Simulation summary

formula  symmetry  case  method  remark  result
monoclinic ZrO2  -  F_O-Sr_Zr pair, charge -1, on the O site with 3 Zr at 2.05 to 2.16 Å, atom: Sr with 6 O at 2.28 to 2.45 Å and 1 F at 2.31 Å, part of the defect  r2SCAN ΔSCF  such values missed their lab check, which had only other elements  core-level Sr 3d binding-energy shift (relative to Sr on Zr's site at charge -2) 0.46 eV; initial-state part of the Sr 3d shift (relative to Sr on Zr's site at charge -2) 0.41 eV; final-state (screening) part of the Sr 3d shift (relative to Sr on Zr's site at charge -2) 0.05 eV
hexagonal La2O3  -  F_O-Sr_La pair, charge 0, on the O site with 6 La at 2.73 Å, atom: Sr with 6 O at 2.40 to 2.85 Å and 1 F at 2.80 Å, part of the defect  PBEsol ΔSCF on r2SCAN geometries  such values missed their lab check, which had only other elements  core-level Sr 3d binding-energy shift (relative to Sr on La's site at charge -1) 0.22 eV
tetragonal SrTiO3  #140  point defect Ag_Ti, charge -3, atom: Sr with 12 O at 2.55 to 3.04 Å, 3.3 Å from the defect  r2SCAN ΔSCF  such values missed their lab check, which had only other elements  core-level Sr 3d binding-energy shift (relative to the perfect crystal) 0.13 eV; initial-state part of the Sr 3d shift (relative to the perfect crystal) 0.15 eV; final-state (screening) part of the Sr 3d shift (relative to the perfect crystal) -0.02 eV